DFT results

We ran r2SCAN+rVV10 on the reaction O-H* + AlMe2(OiPr) → O-AlMe(OiPr)* + CH4 (AlMe2(OiPr) = isopropoxodimethylaluminium) at a full inhibitor layer of aniline (bound by aniline + OH* → C6H6N* + H2O; 4.5 per nm²), less one molecule per cell, on amorphous Al2O3 with 7.2 OH per nm² (1.11 nm² cell) (remark: an unconfirmed saddle; one patch of a glass that a learned potential made; other bonds change too; the slab has a lower form) and found that its q_Bader of the reacting H atom at the transition state is 0.47 e, its q_Bader of the reacting Al atom at the transition state is 2.56 e and its q_Bader of the reacting C atom at the transition state is -0.73 e.

When perovskite SrTiO3 with 1 Sr replaced by Ba in a supercell of 4 formula units ((110) film clamped to the lattice of SrRuO3, space group Pmm2, pseudocubic axes a ≤ b) is calculated with DFT (LDA) (remark: the same calculation in r2SCAN+rVV10 missed its lab check; functionals give different space groups; for one orientation of the dopants; the cell is polar, so this may be a frozen ferroelectric's response; r2SCAN+rVV10 missed a lab check of how strain shifts anatase's soft mode; omits the quantum motion that keeps real SrTiO3 non-polar), the soft-mode frequency along the a axis is 77 cm^-1, the ω_soft (E ∥ b) is 77 cm^-1, the frequency of the soft mode polarized along c is 63 cm^-1, the soft-mode share of the a-axis lattice permittivity is 0.51, the b-axis soft-mode contribution normalized to the b-axis ionic dielectric constant is 0.51 and the relative contribution of the soft mode to the lattice dielectric constant along c is 0.96.